Calculated properties

formula & system & functional & remark & result \\
\hline
Ti-for-In substitution with H introduced near the bixbyite In$_{2}$O$_{3}$(001)/amorphous Al$_{2}$O$_{3}$ heterointerface & distance to interface 1: 3.7 Å, bixbyite In$_{2}$O$_{3}$ side & hybrid DFT (HSE06) & one site in one model; not checked against measurements & ΔE$_{pass}$ (vs. molecular H$_{2}$, E$_{F}$ at bixbyite In$_{2}$O$_{3}$ midgap, negative if exothermic) -1.09 eV \\
W in place of Ga with additional H near the interface of amorphous SiO$_{2}$ atop amorphous InGaZnO$_{4}$ in model 2 & d$_{int}$ = 4.0 Å (in a-InGaZnO$_{4}$, from interface #1) & hybrid DFT (HSE06) & one site in one model; includes a wider rearrangement of the stack; an unsure charge correction; not checked against measurements & passivation reaction energy referenced to H$_{2}$ molecules, with the Fermi level at mid-gap of amorphous InGaZnO$_{4}$ (negative = exothermic) -1.13 eV \\
Si vacancy with added 3 H near the interface of SiO2 on the polar faces of 4H-SiC & at a depth of 3.2 Å in 4H-SiC, measured from interface 1 between its Si face (0001) and SiO$_{2}$ & hybrid DFT (HSE06) & one site in one model; the defect moves or rebonds away from this site; not checked against measurements & ΔE$_{rxn}$ of passivation by atom exchange with molecular H$_{2}$ (< 0 if exothermic, mid-gap Fermi level in 4H-SiC) -5.03 eV \\
V_O with 2 added H near the a-Al$_{2}$O$_{3}$/a-InGaZn$_{4}$O$_{7}$ interface & d$_{int}$ = 5.2 Å (in a-Al$_{2}$O$_{3}$, from interface #1) & HISS & one site in one model; a nearby site is lower; a lower state of another sort isn't counted; includes a wider rearrangement of the stack; a lower structure may be missing; the passivant doesn't stay bonded at the defect; an unsure charge correction; not checked against measurements & passivation reaction energy referenced to H$_{2}$ molecules, with the Fermi level at mid-gap of amorphous InGaZn$_{4}$O$_{7}$ (negative = exothermic) -2.63 eV \\
V_O with 2 added H near the a-Al$_{2}$O$_{3}$/a-InGaZnO$_{4}$ interface & d$_{int}$ = 6.6 Å (in a-InGaZnO$_{4}$, from interface #2) & HISS & one site in one model; a lower structure may be missing; the passivant doesn't stay bonded at the defect; a nearby site is lower; a lower state of another sort isn't counted; an unsure charge correction; not checked against measurements & passivation reaction energy referenced to H$_{2}$ molecules, with the Fermi level at mid-gap of amorphous InGaZnO$_{4}$ (negative = exothermic) -3.81 eV \\
O dangling bond (backed by one Si) with added H near the interface of SiO2 on Si(001) (model 4) & d$_{int}$ = 7.4 Å (in a-SiO$_{2}$, from interface #1) & HISS & one site in one model; a lower structure may be missing; the same calculation in HSE06 missed its lab check & energy of the passivation reaction with respect to free H$_{2}$ molecules, for a Fermi level at the center of the Si bandgap (negative values exothermic) -2.90 eV \\
V_O with added H near the a-Al$_{2}$O$_{3}$/a-InGa$_{3}$Zn$_{2}$O$_{8}$ interface & d$_{int}$ = 0.3 Å (in a-InGa$_{3}$Zn$_{2}$O$_{8}$, from interface #1) & HISS & one site in one model; includes a wider rearrangement of the stack; a lower structure may be missing; the passivant doesn't stay bonded at the defect; its depth differs with its charge; not checked against measurements & passivation reaction energy referenced to H$_{2}$ molecules, with the Fermi level at mid-gap of amorphous InGa$_{3}$Zn$_{2}$O$_{8}$ (negative = exothermic) -1.78 eV \\